First-principles data

formula  case  method  remark  jump barrier into an adjacent hafnium vacancy [eV]
K_Hf in a-Hf₄₁Si₁₁N₄₈  averaged over the different sites  RPBE on r2SCAN geometries  not checked against measurements; a learned potential made the glass; only 2 sites gave a value; sites were chosen for an easy hop of the host's atom  0.08
Sb_Hf in a-Hf₄₁Si₁₁N₄₈  averaged over the different sites  r²SCAN  not checked against measurements; a learned potential made the glass; sites were chosen for an easy hop of the host's atom  1.04
Bi on Hf's site in amorphous Hf41Si11N48  mean over sites  PBEsol on r2SCAN geometries  not checked against measurements; a learned potential made the glass; other atoms move most in some hops; sites were chosen for an easy hop of the host's atom  0.72